First-principles data

r2SCAN+rVV10 gives the cubic Si (110)/cubic CdTe (110) interface a W<sub>sep</sub> of 1.32 J/m2, a shortest distance across the interface of 2.48 Å and an interface dipole potential step ΔV of 0.81 eV.
r2SCAN+rVV10 gives the Pt (111)/1L PdS<sub>2</sub> junction (remark: the sheet didn't stay whole) an unrelaxed work of adhesion of 1.672 J/m2, an equilibrium interlayer distance d<sub>eq</sub> of 2.165 Å, a work function Φ of the contact of 5.836 eV and a VL shift on addition of the two-dimensional layer of -0.801 eV.
r2SCAN+rVV10 gives Hf (0001) on top of NbB (111) a W<sub>sep</sub> of 4.63 J/m2, a work of adhesion (capped at twice the metal surface energy) of 4.33 J/m2, a Young's contact angle of 0 ° and an interlayer distance at the interface of 1.90 Å.
r2SCAN+rVV10 predicts that Pm-3m ScF3(100) on I4/m Ga2Te5(121) has a W<sub>sep</sub> of 0.34 J/m2, a shortest distance across the interface of 1.97 Å and an interface dipole potential step ΔV of 0.25 eV.